DFT results

compound  system  method  remark  computed band gap (counting any defect levels) [eV]
tetragonal HfO2 in P42/nmc with Sc at 6.25% of the cation sites, compensating O vacancies at 1.56% and non-compensating O vacancies at 1.56% of the O sites  0 GPa, Hf30Sc2O62 quasirandom supercell, single configuration  HSE06 on r2SCAN+rVV10 geometries  not checked against measurements; the tetragonal cell is distorted, and is tetragonal only on average  2.23
wurtzite Al0.75Sc0.25N with Lu on 8.33% of the cation sites  stress-free, one quasi-random Al32Sc12Lu4N48 cell  DFT-r2SCAN  the same calculation in HSE06 missed its lab check  3.78
antipolar orthorhombic (Pbca) HfO2 with Al on 12.5% of the cation sites and compensating vacancies on 3.12% of the O sites, with the dopants clustered on neighbouring sites  stress-free, Hf28Al4O62 cell  DFT-PBEsol  not checked against measurements  3.96
P21/c-phase ZrO2 doped with germanium (3.12% of cations) and containing uncompensated oxygen vacancies (1.56% of oxygen sites)  0 GPa, Zr31GeO63 quasirandom supercell, single configuration  DFT-r2SCAN  not checked against measurements  2.83
Na-doped wurtzite Zn0.67Mg0.33O with 4.17% cation substitution and compensating O vacancies on 2.08% of O sites  0 GPa, Zn30Mg16Na2O47 quasirandom supercell, single configuration  HSE06 on r2SCAN+rVV10 geometries  this method missed its lab check  3.14
tetragonal (P42/nmc) Hf0.5Zr0.5O2 with Ce on 37.5% of the cation sites  stress-free, one quasi-random Ce12Hf10Zr10O64 cell  DFT-r2SCAN  not checked against measurements; the tetragonal cell has distorted in this method  2.23
zincblende Al0.83Sc0.17N with 2.08% La cation substitution  0 GPa, Al39Sc8LaN48 quasirandom supercell, single configuration  HSE06 on r2SCAN+rVV10 geometries  this method missed its lab check  3.78
magnesium-doped HfO2 in the polar Pca2_1 phase, Mg on 3.12% of cation sites with compensating V_O on 1.56% of O sites  (001) film, in-plane biaxial strain +1%, a single quasi-random Hf31MgO63 configuration  DFT-PBEsol  not checked against measurements  3.76